Simulation summary

The reaction O-H* + SiMe3Cl + pyridine → O-SiMe3* + pyridine·HCl (first ligand exchange) on hydroxylated α-cristobalite SiO2(101) with 4.9 single silanols per nm² (1.63 nm² simulation cell) was studied in ωB97M-V//r2SCAN+rVV10 (remark: r2SCAN+rVV10 missed its lab check on barriers), where its activation energy with respect to the adsorbed reactant equals 0.98 eV, its apparent barrier referenced to separated reactants equals -0.42 eV, its reverse barrier from the adsorbed products equals 1.31 eV and its overall energy barrier including desorption (largest rise from any state to a later one) equals 1.11 eV.
Within rev-vdW-DF2//r2SCAN+rVV10, the reaction CH3* + H* → CH4(g) (recombinative desorption) at the two atoms of one dimer (Ge-CH3 and Ge-H) on otherwise Cl-passivated Si(001)-(2 × 1) surface (computational cell spanning 2.36 nm^2) (remark: r2SCAN+rVV10 missed its lab check on barriers) is found to have a reaction barrier of 2.20 eV and a reverse barrier from the adsorbed products of 1.43 eV.
Within RPBE//r2SCAN+rVV10, the reaction SiCl2(g) + H* → SiHCl2* (insertion in a surface bond) at a surface Si atom on H-saturated 4H-SiC(11-20) (1.07 nm² simulation cell) (remark: not checked against measurements) is found to have an activation energy with respect to the adsorbed reactant of 1.03 eV, an apparent barrier referenced to separated reactants of 1.09 eV, an E_a,rev of 1.78 eV and an overall activation energy, largest rise from any state to a later one of 1.09 eV.
Within rev-vdW-DF2//r2SCAN+rVV10, the reaction O-H* + BCl3 → O-BCl2* + HCl (first ligand exchange) on Ge(100)-(2×1) with one OH and one H per dimer, all OH on the same side of the dimer row (1.28 nm² simulation cell) (remark: r2SCAN+rVV10 missed its lab check on barriers) is found to have an activation energy with respect to the adsorbed reactant of 0.88 eV, an apparent barrier referenced to separated reactants of -0.48 eV and a reverse barrier from the adsorbed products of 0.47 eV.
Within HSE06-D3(BJ)//r2SCAN+rVV10, the reaction N-H* + Si3H8 → N-SiH(SiH3)2* + H2 on amorphous Si3N4 with 4.3×10¹⁴ cm⁻² NH2 and 4.3×10¹⁴ cm⁻² NH (1.16 nm² periodic slab model) (remark: r2SCAN+rVV10 missed its lab check on barriers; a higher saddle may lie on the way; a lower path may exist; its edge-sharing tetrahedra may be unusually reactive; one patch of a glass that a learned potential made; the slab has a lower form) is found to have an energy barrier with respect to the adsorbed state of 1.42 eV and a transition-state energy referenced to the reactants at infinite separation of 0.62 eV.
The ligand transfer F* + AlCl(CH3)2 → CH3* + AlFCl(CH3), which hands CH3 to a top Ga atom (originally bonded to 5 F) on 5-coordinated surface site of GaF3 (01-12) (in-plane supercell area: 2.01 nm2) was studied in RPBE//r2SCAN+rVV10 (remark: r2SCAN+rVV10 missed its lab check on barriers), where its reaction barrier with respect to the adsorbed reactant equals 0.87 eV, its energy of the TS referenced to the separated reactants equals -0.19 eV, its reverse barrier from the adsorbed products equals 0.83 eV and its overall barrier including desorption (largest rise from any state to a later one) equals 0.87 eV.
The reaction C5H7O2* + H* → Hacac at a full inhibitor layer of acetylacetone (enol) (bound by Hacac + OH* → C5H7O2* + H2O; 3.1 per nm²) on amorphous Ta2O5 with 4.7 OH/nm² (1.27 nm² periodic slab model) was studied in ωB97M-V//r2SCAN+rVV10 (remark: r2SCAN+rVV10 missed its lab check on layers' densities and losses; a higher saddle may lie on the way; one patch of a glass that a learned potential made; other bonds change too; the slab has a lower form), where its energy barrier to reaction equals 1.42 eV.
The reaction H2 → H* + H* (on the surface's metal atoms) on bare tetragonal W2N(001), of the β-Mo2N type (1.46 nm² periodic slab model) was studied in rev-vdW-DF2//r2SCAN+rVV10 (remark: r2SCAN+rVV10 missed its lab check on barriers; its electronic state is in doubt; the adsorbed molecule has a nearly broken bond; the slab has a lower form), where its energy barrier with respect to the adsorbed state equals 0.07 eV.
Within r2SCAN+rVV10, the etch step (*Si)GeF3 + HF(g) + H2O(g) → *SiH + GeF4(g) + H2O(g) (HF breaking the last Ge-Si back bond, with H2O as the proton's relay) on Si(111) covered by 1 ML H (one per top Si atom) (in-plane supercell area: 1.15 nm2) (remark: this method missed its lab check on barriers) is found to have a reaction barrier with respect to the adsorbed reactant of 1.82 eV, an energy of the TS referenced to the separated reactants of 0.83 eV and a reverse barrier from the adsorbed products of 1.28 eV.
Within r2SCAN on r2SCAN+rVV10 geometries, the reaction Si-O + H2O → Si-OH + H-O of one molecule with one Si-O bond in amorphous Na2Si2O5 (at one 1.63 Å bond picked as typical, with the attacked Si bonded to 4 O, and the leaving O to 2 Si and 1 Na at angles of 117° and 122° to the bond) (remark: barely checked against measurements; a learned potential made the glass; other bonds change too; probably about 0.2 eV too low, to judge by coupled cluster on molecules; the search is unsure in glasses with a metal; the highest of 2 saddles; includes the molecule's move from another atom, where it may react more easily; a higher saddle may lie on the way) is found to have a ΔE‡ relative to the molecule's lowest minimum beside the bond of 2.17 eV.
Within rev-vdW-DF2//r2SCAN+rVV10, the reaction HfCl4 → HfCl3* + Cl* on OH-terminated monoclinic HfO2(-111) (2.3 terminal and 2.3 bridging OH nm⁻²) (1.31 nm² periodic slab model) (remark: r2SCAN+rVV10 missed its lab check on barriers; a higher saddle may lie on the way; other bonds change too) is found to have an energy barrier with respect to the adsorbed state of 0.34 eV and a transition-state energy referenced to the reactants at infinite separation of -2.14 eV.
The ligand transfer F* + BCl3 → Cl* + BFCl2, which hands Cl to a top In atom (originally bonded to 3 O and 3 F) on surface-fluorinated bixbyite In2O3(111) (F coverage: 3.4 atoms/nm²) (in-plane supercell area: 1.78 nm2) was studied in r2SCAN+rVV10 (remark: this method missed its lab check on barriers; a higher saddle may lie on the way; a lower path may exist; the barrier may be largely the molecule's release from another site), where its reaction barrier with respect to the adsorbed reactant equals 1.47 eV, its energy of the TS referenced to the separated reactants equals -0.37 eV, its reverse barrier from the adsorbed products equals 0.85 eV and its overall barrier including desorption (largest rise from any state to a later one) equals 1.47 eV.
Within RPBE//r2SCAN+rVV10, the ligand transfer F* + HCl → Cl* + HF, which hands Cl to a top Al atom (originally bonded to 2 O and 2 F) on am-Al2O3 with 7.2 F per nm² of surface (in-plane supercell area: 1.11 nm2) (remark: r2SCAN+rVV10 missed its lab check on barriers; a lower path may exist; one patch of a glass that a learned potential made; the barrier may be largely the molecule's release from another site; the surface is metastable, as it has a lower form) is found to have a reaction barrier with respect to the adsorbed reactant of 0.64 eV, an energy of the TS referenced to the separated reactants of 0.44 eV, a reverse barrier from the adsorbed products of 0.24 eV and an overall barrier including desorption (largest rise from any state to a later one) of 0.64 eV.
The reaction MoO2Cl* + H2 → MoHOCl(OH)* on amorphous MoO3 with 4.1 OH per nm² (a model of molybdenum's native oxide), carrying the product of O-H* + MoO2Cl2 → O-MoO2Cl* + HCl (1.46 nm² periodic slab model) was studied in rev-vdW-DF2//r2SCAN+rVV10 (remark: not checked against measurements; one patch of a glass that a learned potential made; the precursor's own reaction is doubtful), where its energy barrier with respect to the adsorbed state equals 1.50 eV, its transition-state energy referenced to the reactants at infinite separation equals 1.45 eV and its ΔE, separated reactants → adsorbed products equals 0.27 eV.
The reaction Si-Si + H2O → Si-OH + H-Si of one molecule with one Si-Si bond in amorphous SiO_x (x = 1.5) in a supercell of composition Si44O66 (reaction at the bond whose TS lies lowest of those examined) was studied in rev-vdW-DF2 on r2SCAN+rVV10 geometries (remark: barely checked against measurements; the glass is a bond-switching model; probably about 0.2 eV too low, to judge by coupled cluster on molecules), where its ΔE‡ relative to the molecule's lowest minimum beside the bond equals 1.26 eV.
The reaction Si-O + H2O → Si-OH + H-O of one molecule with one Si-O bond in amorphous phase of Y2Si2O7 (one 1.7 Å bond screened for low product energy, nearest neighbours 4 O for the attacked Si and 2 Si plus 1 Y for the leaving O, whose remaining bonds lie 128° and 139° from this one) was studied in PBE0-D3(BJ) on r2SCAN+rVV10 geometries (remark: barely checked against measurements; a learned potential made the glass; other bonds change too; probably about 0.2 eV too low, to judge by coupled cluster on molecules; the search is unsure in glasses with a metal; the highest of 3 saddles; the H passes by way of another atom; includes the molecule's move from another atom, where it may react more easily), where its ΔE‡ relative to the molecule's lowest minimum beside the bond equals 1.52 eV.